First-principles data

Cd₂Ga₂S₅ (P3̄m1, no. 164) by PET-OMAD-S+D3(BJ) (machine-learned potential) => formation energy from the elements -0.70 eV atom⁻¹
InAlSb2 (P3m1) by HSE12s => computed band gap 1.06 eV
WPtAg (P4/nmm) by PET-OMat-S (machine-learned potential) => Voigt–Reuss–Hill shear modulus 63.39 GPa, VRH-averaged elastic modulus E 169.4 GPa, C11 338.1 GPa, C12 96.84 GPa, C13 116.0 GPa, C33 232.1 GPa
Tl₃GaO₄Cl₄ (Fmm2, no. 42) by HSE06+D3(BJ) => me* 0.28 m₀
WCo (Pmma, no. 51) by PBEsol (remark: without LO-TO splitting) => highest-frequency Γ mode without LO–TO splitting 269 cm⁻¹
Cd₂Ni₃Si (R3̄m, no. 166) by HSE06 => lowest optical phonon frequency at Γ (imaginary shown as negative) 111.7 cm⁻¹
AlB2-type titanium diboride by PBEsol+DMFT => maximum PM-phase persistent d-shell moment 0.055 Bohr magnetons, largest instantaneous d-shell magnetic moment 1.551 Bohr magnetons, quasiparticle mass renormalisation 1.084
NaAg₂BiBr₄Cl₂ (P1, no. 1) by PET-OMat-S (machine-learned potential) => bulk modulus K 13 GPa
HfGeAs (P4/nmm, no. 129) by HSE06 => near-Fermi-level density of states (DOS, window half-width ≈ 0.2 eV) 0.279 states/eV per atom
HfRu2In (Fm-3m) by LDA => C44 103.8 GPa, Poisson's ratio from the Hill-averaged bulk and shear moduli 0.325, vL (polycrystal) 5.092 km s⁻¹, transverse sound velocity vt of the polycrystalline aggregate 2.591 km s⁻¹, Debye temperature ΘD from the average sound velocity 343.8 K
TaZnNi (P6₃/mmc, no. 194) by PBEsol => C33 354.4 GPa, C44 63.82 GPa, unscreened plasma energy averaged over polarisation directions 4.215 eV, intraband plasma frequency ωp (E ∥ ab) 3.237 eV, intraband plasma energy for polarisation parallel to the c axis 5.686 eV, orientationally averaged ρλ figure of merit 12.52 10⁻¹⁶ Ω m²
AuAlS2 (C2/c), +0.75% biaxial strain in the (001) plane by PET-OMat-S (machine-learned potential) => E(ε) − E(0) 0.798 meV/atom, average in-plane stress (σxx + σyy)/2 (tensile > 0) 0.891 GPa
CuFeSe2 (P-4m2), on the lattice of MnFeSe2 by LDA+SOC => computed band gap 0.00 eV
Ag₃SeF (R3, no. 146) by DD-r2SCANH => computed band gap 1.38 eV
Ta2MoSi6 (C222) by PBEsol => formation energy from the elements -0.56 eV atom⁻¹
FeIn (Pm-3m) by HSE06 => formation energy from the elements 0.40 eV atom⁻¹